Computed values

[r²SCAN] Ta2ReOs [Fm-3m, cubic]: elastic shear modulus = 141 GPa, elastic modulus (E) = 367 GPa
[r²SCAN] Co2VSi [P63/mmc, hexagonal]: elastic shear modulus = 103 GPa, elastic modulus (E) = 267 GPa
[r²SCAN] ScBeCF [P63mc, hexagonal]: elastic shear modulus = 99 GPa, elastic modulus (E) = 239 GPa
[r²SCAN+U] AlVO(BO3) [Pnma, orthorhombic]: elastic shear modulus = 93 GPa, elastic modulus (E) = 239 GPa
[r²SCAN+D4] Bi2Sb2Se3 [R-3m]: elastic shear modulus = 19 GPa, elastic modulus (E) = 48 GPa
[r²SCAN] VPdSi [Pnma, orthorhombic]: elastic shear modulus = 86 GPa, elastic modulus (E) = 219 GPa
[r²SCAN] Cr2FeP3 [Pnma, orthorhombic]: elastic shear modulus = 108 GPa, elastic modulus (E) = 238 GPa
[GGA-PBEsol] CrHf7N4 [Pm, monoclinic]: elastic shear modulus = 108 GPa, elastic modulus (E) = 272 GPa
[r²SCAN] Ti4Mn2C [Fd-3m, cubic]: elastic shear modulus = 67 GPa, elastic modulus (E) = 171 GPa
[r²SCAN] Fe3O4F [Cmcm, orthorhombic]: elastic shear modulus = 43 GPa, elastic modulus (E) = 115 GPa
[r²SCAN+rVV10] Ba6Si2OS [P21/c, monoclinic]: elastic shear modulus = 17 GPa, elastic modulus (E) = 43 GPa
[r²SCAN+rVV10] LiF [Fm-3m, cubic]: elastic shear modulus = 60 GPa, elastic modulus (E) = 145 GPa [measured: shear modulus = 45 GPa, Young's modulus = 110 GPa]
[r²SCAN+U] CoFeSc2AlO7 [P63mc]: elastic shear modulus = 74 GPa, elastic modulus (E) = 195 GPa
[r²SCAN] KFe4N4 [I4/m, tetragonal]: elastic shear modulus = 64 GPa, elastic modulus (E) = 165 GPa
[r²SCAN+U] Ta2MoO6 [P-31m, trigonal]: elastic shear modulus = 93 GPa, elastic modulus (E) = 241 GPa
[GGA-PBEsol] Fe3Al2 [I4, tetragonal]: elastic shear modulus = 69 GPa, elastic modulus (E) = 177 GPa
[GGA-PBEsol] AlNb2O6 [P42/mnm, tetragonal]: elastic shear modulus = 116 GPa, elastic modulus (E) = 299 GPa
[r²SCAN+U+rVV10] MnFe6In4AlO18 [Pnnm, orthorhombic]: elastic shear modulus = 74 GPa, elastic modulus (E) = 197 GPa
[r²SCAN+U] CuTaF6 [R-3]: elastic shear modulus = 9 GPa, elastic modulus (E) = 23 GPa
[r²SCAN+rVV10] CrSiTe3 [R-3, rhombohedral]: elastic shear modulus = 19 GPa, elastic modulus (E) = 48 GPa
[r²SCAN+U] CuMgNi2O4 [I4/mmm, tetragonal]: elastic shear modulus = 95 GPa, elastic modulus (E) = 244 GPa
[r²SCAN] CaSc2O3 [P-3m1, trigonal]: elastic shear modulus = 104 GPa, elastic modulus (E) = 257 GPa
[r²SCAN+rVV10] LiCl [I-43d, cubic]: elastic shear modulus = 11 GPa, elastic modulus (E) = 30 GPa [measured: LiCl (NaCl structure, Fm-3m): Young's modulus = 47.97 GPa (polycrystal, 298 K, Voigt-Reuss-Hill average of single-crystal constants, from single-crystal elastic constants); LiCl (rock salt, Fm-3m): shear modulus = 20.04 GPa (300 K, Hill average of measured single-crystal constants, ultrasonic pulse)]
[r²SCAN+U] CuGaCrO4 [Imma]: elastic shear modulus = 80 GPa, elastic modulus (E) = 212 GPa
[r²SCAN+U] MoSbO4 [Pna21, orthorhombic]: elastic shear modulus = 61 GPa, elastic modulus (E) = 144 GPa
[r²SCAN] MgZnO2 [P3m1]: elastic shear modulus = 46 GPa, elastic modulus (E) = 125 GPa
[r²SCAN+U] NiRh2O4 [I41md, tetragonal]: elastic shear modulus = 51 GPa, elastic modulus (E) = 140 GPa
[r²SCAN] Ta2OsC [P63/mmc, hexagonal]: elastic shear modulus = 132 GPa, elastic modulus (E) = 345 GPa
[r²SCAN+rVV10] Y4Zr4O5N4I6 [Immm, orthorhombic]: elastic shear modulus = 27 GPa, elastic modulus (E) = 66 GPa
[r²SCAN] Rb2KZrSeClF4 [I4mm, tetragonal]: elastic shear modulus = 10 GPa, elastic modulus (E) = 26 GPa
[r²SCAN+rVV10] LaCCl [C2/m, monoclinic]: elastic shear modulus = 17 GPa, elastic modulus (E) = 43 GPa
[r²SCAN+U] NiTiO3 [R3c, rhombohedral]: elastic shear modulus = 85 GPa, elastic modulus (E) = 223 GPa